According to r²SCAN, an O atom (bonded to 2 Ga and 1 Zn; 3.29 Å from the defect) at interstitial H (charge -1; as H on metal; nearest metals Ga at 1.6 Å, Zn at 1.8 Å, Ga at 2.8 Å, Ga at 2.9 Å and Ga at 3.0 Å) in amorphous In-Ga-Zn oxide (In:Ga:Zn = 1:4:1) (remark: such values missed their lab check; a learned potential made the glass; usually not the lowest form at this charge) has an oxygen-17 quadrupolar coupling C_Q of 4.93 MHz and an EFG tensor asymmetry of 0.56.
At the ωB97X-D3(BJ) level, the gas-phase ligand exchange HfF4 + SiCl4 → HfClF3 + SiCl3F shows a length of the newly formed Hf–Cl bond in the first product of 2.34 angstrom, a BO_Mayer(Hf–Cl) of the new bond in product 1 of 1.08, a Hirshfeld partial charge on the Hf atom of the first product of 0.96 e, an interatomic distance R(Si-F) of the newly created bond in the second product of 1.58 angstrom, a Mayer bond order (MBO) of the newly formed Si–F bond in the second product of 1.18 and a Hirshfeld charge of the silicon atom in the second product of 0.42 e.
According to r2SCAN ΔSCF on r2SCAN+rVV10 geometries, an F atom (bonded to Ta; F-Ta 1.84 Å) of intact adsorbed TaF5 on fully H-covered Si(111) (one terminal H per top Si) (adsorbed at an areal density of 0.87/nm²) (remark: not checked against measurements) has a F 1s core-electron binding-energy shift relative to molecular TaF5 in the gas phase, F bound to Ta, mean over 5 atoms of -1.49 eV, an initial-state effect on the fluorine 1s binding-energy shift with respect to F bound to Ta in gas-phase TaF5, an average over 5 such atoms of 0.00 eV and a ΔBE_final(F 1s) vs. F bonded to Ta in gas-phase TaF5, averaged over 5 atoms of this kind of -1.49 eV.
At the CCSD(T)//ωB97X-D3(BJ) level, the ligand redistribution TiH2Cl2(g) + AlH3(g) → TiH3Cl(g) + AlH2Cl(g) (remark: not checked against measurements) shows a H(products) − H(reactants) at 298 K of 51.5 kJ/mol.
At the DD-RSH-CAM level, barium replacing aluminum (Ba_Al) in cubic ordered Ga0.75Al0.25P in #215 (alloy with an ordered atomic arrangement) (remark: this charge state isn't settled) shows a nearest-neighbour Ba–P distance, charge state +2 of 2.93 angstrom and a Δr(Ba) from the lattice site, q = +2 of 1.01 angstrom.
At the rev-vdW-DF2 level, an ordered monolayer of the amine C6H7N (R-NH2 → RNH2*, R = phenyl) on bare α-Al2O3(1-102) (2.74 molecules per nm², 2 per cell) (remark: this kind of calculation missed its lab check; such changes were mostly too negative) shows a work function change upon coating (vacuum level shift, no band bending) of -1.53 eV.
According to HSE06 on r2SCAN geometries, an O atom (bonded to 1 In and 2 Ga; 2.57 Å from the defect) at an O vacancy holding one H (charge -1; as H on metal; the missing O was bonded to 2 In and 2 Ga; nearest metals Ga at 1.9 Å, In at 2.1 Å, In at 2.2 Å, Ga at 2.3 Å and Ga at 3.6 Å) in indium gallium oxide (amorphous, 1 In per 1 Ga) (remark: such values missed their lab check; a learned potential made the glass; metals trap two of the electrons, and in HSE06 such forms are almost never as stable as charge +1) has an oxygen-17 quadrupolar coupling C_Q of 6.32 MHz.
According to r2SCAN ΔSCF, an O atom (neighbours Zn at 1.93 Å (which has 4 O), In at 2.03 Å (4 O), Zn at 2.05 Å (5 O), Zn at 2.08 Å (4 O); 2.42 Å from the defect) at an O vacancy (charge +2; the missing O was bonded to 2 In and 2 Zn; nearest metals In at 2.4 Å, In at 2.7 Å, Zn at 2.7 Å, Zn at 2.7 Å and Zn at 2.7 Å) in indium zinc oxide (amorphous, 1 In per 1 Zn) (remark: not checked against measurements; a learned potential made the glass; without the cell's charged background, about 0.2 eV higher per unit of positive charge) has an O 1s core-level shift (CLS) from the mean O binding energy in the pristine film of 0.70 eV.
According to HISS, a C dangling bond (backed by three Si, a C adatom over a second-layer C) with added NH2 near the interface of SiO2 on the polar faces of 4H-SiC (0.4 Å into the amorphous SiO2 from interface 1, the Si face, (0001), of 4H-SiC against SiO2) (remark: one site in one model; the site was built around H, so may be tight; a lower structure may be missing; the passivant also bonds to other atoms; the defect moves or rebonds away from this site; not checked against measurements) has a passivation reaction energy (negative if exothermic) exchanging atoms with N2 molecules and H2 molecules (Fermi level at mid-gap of 4H-SiC) of -1.73 eV and a ΔE_pass for NH3 → 1/2 H2 passivation (exothermic < 0), E_F at midgap of 4H-SiC of -0.50 eV.
At the r²SCAN level, an O atom (bonded to 1 In, 1 Ga and 2 Zn; to 1 Ga and 2 Zn without the defect; 3.52 Å from the defect) at interstitial H (charge -1; as H on metal; nearest metals In at 1.9 Å, In at 2.1 Å, Zn at 2.7 Å, Zn at 2.9 Å and In at 3.1 Å) in amorphous phase of In-Ga-Zn-O with 5:1:6 cation stoichiometry (remark: such values missed their lab check; a learned potential made the glass; usually not the lowest form at this charge; the sign means little, as η is near 1) shows an oxygen-17 quadrupolar coupling C_Q of -1.51 MHz and an EFG tensor asymmetry of 0.90.
According to rev-vdW-DF2, the reaction Rh(C2H4)2(acac)* → Rh(CH3C(O)CHC(CH2)O)(C2H4)2* + H* on Rh(211) precovered with 5.6 Al per nm² (1.78 nm² cell, acac: acetylacetonate) (remark: this method missed its lab check on clean surfaces' barriers; it binds differently on the clean surface) has a change in transition-state energy from the clean surface, with both energies relative to the gas of 0.08 eV.
At the HSE06 on r2SCAN geometries level, an O atom (neighbours Ga at 1.89 Å (which has 5 O), Zn at 1.95 Å (4 O), Zn at 2.12 Å (4 O), Ga at 2.17 Å (4 O); 2.84 Å from the defect) at an O vacancy with one H 2.4 Å away (charge 0; as H on metal; the missing O was bonded to 1 Ga and 2 Zn; the metals nearest to the vacant site are Zn at 1.6 Å, Ga at 1.8 Å, Ga at 2.7 Å, Zn at 2.9 Å and Zn at 3.4 Å) in amorphous phase of In-Ga-Zn-O with 1:3:6 cation stoichiometry (remark: not checked against measurements; a learned potential made the glass; this form is never the stable one in HSE06) shows a ¹⁷O Fermi contact term of -62.7 MHz, a principal ¹⁷O HFCC (smallest in magnitude) of -49.5 MHz, a ¹⁷O hyperfine coupling A_yy (intermediate-magnitude principal value) of -50.0 MHz and a largest-magnitude principal component of the oxygen-17 hyperfine interaction of -88.7 MHz.
According to optB88-vdW//rev-vdW-DF2, SiH2CH3 adsorbed on Cl-precovered (9.1 nm⁻²) Si-terminated NbSi2(10-12) (simulation cell of 1.53 nm² in the surface plane) (remark: the same calculation in rev-vdW-DF2 missed its lab check on clean surfaces; the surface itself rearranges; the layer rearranges into a higher form than its reference, and a lower one may exist; the layer has a lower arrangement that the search missed; the search may have missed a lower arrangement of the layer; may include a further rebuilding of the surface) has an E_form (ref. CH4(g), SiH4(g), H2(g)) of 0.12 eV and a coverage-induced change in adsorption energy from the clean surface (positive if weaker) of 0.76 eV.
At the r²SCAN level, a missing nitrogen atom (v_N) in hexagonal boron nitride (net magnetization 0 μB (q = +1), 1 μB (q = 0)) (remark: such values missed their lab check) shows a reorganization energy in charge state +1, from the optimized geometry of charge state 0 of 0.88 eV, a Huang–Rhys factor S for relaxation in charge state +1 from the geometry of charge state 0 of 18, an effective vibrational energy ħΩ of the charge +1 state along the +1/0 configuration coordinate of 44 meV, a reorganization energy in charge state 0, from the optimized geometry of charge state +1 of 0.56 eV, a Huang–Rhys factor S for relaxation in charge state 0 from the geometry of charge state +1 of 12 and an effective vibrational energy ħΩ of the charge 0 state along the +1/0 configuration coordinate of 40 meV.
According to DD-PBE0 on HSE06 geometries, vanadium replacing hafnium in tetragonal hafnium(IV) silicate (HfSiO4) in #141 (charge -2, spin 3/2, about C2v symmetry, nucleus: O with 1 Si at 1.60 Å, 1 Hf at 2.16 Å and 1 V at 2.22 Å, 2.22 Å from the atom with the most spin, mean of 2 alike) has an isotropic hyperfine parameter a for ¹⁷O of -5.73 MHz, an axial component of the ¹⁷O hyperfine tensor, (A∥ − A_iso)/2 of -0.60 MHz, a C_Q(¹⁷O) of -2.79 MHz and a Voronoi atomic spin population ρ of 0.028 electrons.
According to PBEsol on r2SCAN+rVV10 geometries, an unsupported 6-cation-layer (010) slab cleaved from ferroelectric o-ZrO2 (Pca21) (polar along c, each face carrying 1 × 2 F in place of 1 O per 27 Å²) (remark: not checked against measurements; the bare film is only metastable) has a ΔE_rxn per O exchanged for 2 F (clean-slab reference, HF consumed, H2O formed, negative if favored) of -2.322 eV.
According to ωB97M-V/SMD//B3LYP-D4, HF2⁻-mediated Nb–O bond scission in the Nb2O5 model cluster NbO(OH)2-ONbO(OH)2 in water (3 added explicit waters, c(etchant) = 1 mol/L, via initial addition of the new group to the metal) (remark: this method missed its lab check; the change with temperature is unreliable; rough, as its top isn't a saddle; the metal has fewer neighbors than in many solids, so may react far more easily than its film; the metal may hold too few waters; ωB97M-V's barriers on metals are below measured ones; forms with a further bridge, which can be much lower, were left out) has a lg(k/s⁻¹) per bond from Eyring theory at 80 °C and c(etchant) = 1 mol/L of 5.3.
At the optB88-vdW//rev-vdW-DF2 level, the surface step HCl* + O* → OH* + Cl* on an Ru(0001) slab carrying 9.8 preadsorbed O atoms per nm² (simulation cell of 1.02 nm² in the surface plane) (remark: the same calculation in rev-vdW-DF2 missed its lab check on clean surfaces' barriers) shows an activation barrier from reactants adsorbed at infinite separation of 0.08 eV and an activation energy of the reverse reaction from the separately adsorbed products of 0.73 eV.
At the r²SCAN level, cleavage along the (111) plane of cubic zinc monoselenide (ZnSe) in #216 (cleaved between atomic layers 2.45 Å apart, one surface Zn-terminated and the other Se-terminated) (remark: not checked against measurements; may depend on the slab's thickness) shows a work of cleavage into two relaxed (1×1) surfaces of 2.56 J m-2, an unrelaxed work of separation (both surfaces combined) of 2.64 J m-2 and an unrelaxed cleavage energy per broken bond of 2.29 eV.
At the harmonic transition-state theory on rev-vdW-DF2 level, the reaction Al(EtCp)I2* → Al(EtCp)I* + I* on Al/Ir-terminated IrAl(110) (remark: this method missed its lab check on barriers; an adsorbate's ring lies on the surface, and has nearly left its metal; DFT didn't follow the whole path) shows a log10 k_fwd (s⁻¹) at 200 °C of 12.1, a log10 k_fwd (s⁻¹) at 300 °C of 12.1, a log10 k_fwd (s⁻¹) at 400 °C of 12.1 and a 300 °C reverse rate constant per site at unit coverages, log10(k/s⁻¹) of 8.3.
According to HSE06, gold replacing germanium (Au_Ge) in rutile germanium oxide (most stable geometry for each charge state) (remark: not checked against measurements) has a relaxation volume ΔV_rel of the -1 charge state, Fermi energy at the valence band edge of 11.9 Å3 and a relaxation volume at charge -1, Fermi level at the bottom of the conduction band of 3.5 Å3.
At the HSE06 level, germanium replacing gallium complexed with lithium replacing gallium (Ge_Ga–Li_Ga) in wurtzite gallium mononitride in #186 (charge 0, spin 1/2, about Cs symmetry, nucleus: Ge with 4 N at 1.83 to 1.89 Å, part of the defect, 5.12 Å from the atom with the most spin) (remark: the isotropic part lacks core polarization) shows a smallest-magnitude principal value of the ⁷³Ge hyperfine tensor of 0.08 MHz, a ⁷³Ge principal hyperfine coupling constant of intermediate magnitude of 0.10 MHz and a germanium-73 hyperfine interaction along the principal axis of strongest coupling of -0.12 MHz.
At the r²SCAN level, an O atom (bonded to 4 In; 2.88 Å from the defect) at an O vacancy holding one H (charge -1; as H on metal; the missing O was bonded to 3 In; nearest metals In at 2.0 Å, In at 2.1 Å, In at 2.3 Å, In at 3.1 Å and In at 3.3 Å) in amorphous In-Ga-Zn oxide (In:Ga:Zn = 4:1:1) (remark: such values missed their lab check; a learned potential made the glass; metals trap two of the electrons, and in HSE06 such forms are almost never as stable as charge +1; includes a lasting rearrangement of the glass) shows an oxygen-17 quadrupolar coupling C_Q of 1.75 MHz and an EFG tensor asymmetry of 0.71.
According to r²SCAN, a Si vacancy with added 4 H near the interface of HfO2/SiO2 on Si(001) (distance from interface 1 3.0 Å, within Si, upper (001) face adjoining SiO2) (remark: one site in one model; this method missed its lab check) has a Si–H separation at charge state 0 of 1.474 angstrom, a harmonic Si–H stretching wavenumber in charge state 0 of 2275 cm⁻¹, an anharmonic Si–H stretching frequency, charge state 0 of 2208 cm⁻¹, a harmonic Si–D stretching frequency, charge state 0 of 1637 cm⁻¹ and an anharmonic Si-D stretch wavenumber at charge state 0 of 1602 cm⁻¹.
At the ωB97M-V/SMD//B3LYP-D4 level, the aqueous cleavage of the Si-H bond of SiH3-H by F⁻ with NH4⁺ (3 extra explicit H2O, [preassociated etchant] = 1 M, associative mechanism) (remark: this method missed its lab check; the change with temperature is unreliable) shows an activation free energy at 80 °C (largest rise from the reactants or any earlier minimum) of 94.2 kJ/mol and a base-10 logarithm of the per-bond Eyring rate in s⁻¹ at 80 °C and a pre-associated etchant concentration of 1 mol L⁻¹ of -1.1.
At the r²SCAN level, an O atom (bonded to 2 Ga and 1 Zn at 1.83 to 1.95 Å) in amorphous phase of In-Ga-Zn-O with 1:2:1 cation stoichiometry (melt-quench model no. 8, without defects) (remark: such values missed their lab check; a learned potential made the glass) shows an oxygen-17 quadrupolar coupling C_Q of 4.83 MHz and an EFG tensor asymmetry of 0.72.
At the ωB97M-V//r2SCAN+rVV10 level, the reaction La(HCOO)* + Cl* + HCOOH(g) → La(HCOO)2* + HCl(g) at a top La atom (originally bonded to 8 Cl) on LaCl3(10-10) (lateral cell area of 1.96 nm²) (remark: not checked against measurements) shows a reaction energy ΔE for taking up the ligand of -0.11 eV.
At the r2SCAN molecular dynamics level, a primary knock-on hafnium atom in hafnium dioxide (HfO2) (baddeleyite, monoclinic angle β = 99°, a < b < c, 7 O nearest neighbours, 192-atom box at 0 K, PKA kicked along [-0.6 -0.44 1], 25° off the direction to a bonded neighbour, path passing 0.9 Å from the O atom 2.0 Å in front, single trajectory with a 17.2 eV PKA) (remark: may be off, as a trajectory didn't conserve energy well) shows a distance between the recoiling atom and its original site 10.55 fs into the recoil of 0.45 angstrom, a distance between the recoiling atom and its original site 13.35 fs into the recoil of 0.56 angstrom, a distance between the recoiling atom and its original site 19.43 fs into the recoil of 0.77 angstrom, a distance between the recoiling atom and its original site 28.18 fs into the recoil of 1.03 angstrom, a distance between the recoiling atom and its original site 42.31 fs into the recoil of 1.33 angstrom and a distance between the recoiling atom and its original site 61.06 fs into the recoil of 1.52 angstrom.
At the HSE06-D3(BJ)//r2SCAN+rVV10 with a ωB97M-V cluster correction level, the reaction CH3* + H* → CH4(g) (recombinative desorption) at the two atoms of one dimer (Ge-CH3 and Ge-H) on otherwise Cl-covered Ge(001)-2×1 (2.56 nm² cell) (remark: not checked against measurements) shows an E_rxn to fully separated products of 1.23 eV, a reaction energy, final state = products on the surface before desorption of 0.91 eV and a desorption energy of the gaseous product of 0.31 eV.
According to HSE06 on r2SCAN+rVV10 geometries, Si/C co-substituted B1-Al0.67Sc0.33N (Si on 8.33% of cation sites, C on 8.33% of anion sites) (cell and ions relaxed to zero stress, single Al28Sc16Si4C4N44 SQS cell) (remark: this method missed its lab check) has a calculated E_g (counting any defect levels) of 2.2 eV.
At the HSE06 on r2SCAN+rVV10 geometries level, tetragonal P42/nmc HfO2 with Mg and Ta substituting 6.25% and 12.5% of the cations, respectively (cell and ions relaxed to zero stress, single Hf26Ta4Mg2O64 SQS cell) (remark: not checked against measurements; the tetragonal cell is distorted, and is tetragonal only on average) shows a HOMO offset relative to the polar orthorhombic Pca2_1 phase, with levels aligned at the anions of -0.25 eV and a ΔE_C relative to the polar Pca21 phase (aligned at the anions) of -0.15 eV.
At the r2SCAN-D4//ωB97X-D3(BJ) level, the gas-phase dissociation TaO(OH)(OtBu)2 → TaO(OH)(OtBu) + OtBu (remark: not checked against measurements) shows a bond dissociation energy at 0 K of 5.04 eV.